Formula  Case  Theory  Remark  Result
amorphous In-Ga-Zn oxide (In:Ga:Zn = 2:3:1)  In atom (bonded to 6 O at 2.09 to 2.45 Å), defect-free, quenched sample 5  LAK on r²SCAN geometries  such values missed their lab check, which had only other elements; a learned potential made the glass  quadrupole coupling C_Q of ¹¹⁵In 269 MHz
clean Co(0001) single-crystal surface  ordered monolayer of the phosphonic acid C18H39O3P (R-PO(OH)2 → RPO3* + H2, R = octadecyl), grafting density 4.76 molecules/nm², 1 per simulation cell  rev-vdW-DF2  not checked against measurements; uncertain by about 0.2 μB  change in the ferromagnetic slab's spin moment on coating 0.7 μB per molecule
HfH(NH$_{2}$)Cl(a) → Hf(NH$_{2}$)Cl(a) + H(a) on HfN(100)-Hf/N  -  r²SCAN+rVV10//rev-vdW-DF2  this method puts whole depositions too far uphill  reaction energy (each species adsorbed separately) 0.30 eV
an O vacancy holding one H in amorphous In-Y oxide (In:Y = 5:1)  mean over sites  HSE06 + transition-state theory with r²SCAN prefactors  a learned potential made the glass; not checked against measurements; in r2SCAN it would probably ionise first at some sites  log10 of the lowest-barrier hop's rate per second (charge +1, from H on metal to a hydroxyl, at 100 °C) -1.5; log10 of the lowest-barrier hop's rate per second (charge +1, from H on metal to a hydroxyl, at 250 °C) 2.7; log10 of the lowest-barrier hop's rate per second (charge +1, from H on metal to a hydroxyl, at 400 °C) 5.1